First-principles data

Compound & Symmetry & Functional & Mean atomic volume [Å3/atom] \\
\hline
SiSn & P63mc & GFN1-xTB (tight binding) & 28 \\
ZnPbTe₂ & R-3m, rhombohedral & r²SCAN & 29 \\